First-principles data

At the r2SCAN+rVV10 level, Al4SnSb2Se in I-42m shows a theoretical energy band gap of 1.26 eV. At the r²SCAN level, orthorhombic distrontium silicide in Pnma (temperature: 900, carriers: electrons, doping: 19) shows a ratio of the maximum n-type power factor along the best axis to the worst-axis power factor at the same carrier concentration (AMSET, 900 K) of 1.8, a ZT at optimal n-type doping (T = 900 K, assumed κL) of 0.44, a deformation potential Ξ of the conduction band of 2.9 eV, an ε∞ (AMSET input) of 12.4, a DC dielectric constant specified in the AMSET settings of 25.0 and an effective POP energy of 25 meV. At the phonons alone in r2SCAN, at 300 K level, RbIn in R-3m shows a conduction-electron mean free path at 300 K calculated with r2SCAN plus any correction for spin-orbit interaction of 5.8 nm and a resistivity due to phonon scattering at 300 K, calculated with the r2SCAN functional and any correction for spin-orbit interaction of 76.01 micro-ohm cm. At the r²SCAN level, Y2Ni4ZnSi3(113) surface in P-4m2 (no spin) shows a surface energy γ of 1.70 J/m2. At the r²SCAN level, W17O47 in P2/m shows an incompressibility of 187 GPa. According to r2SCAN+U, RbO3 (rubidium ozonide) in P2_1/c has a shear modulus of 10 GPa and a Young's modulus (Y) of 25 GPa. At the r²SCAN level, Ga7Te10 in R32 shows a r2SCAN-calculated ε_inf of 9.02. At the r²SCAN level, Mg7In5(20-1) surface in C2/m shows a surface energy γ of 0.58 J/m2.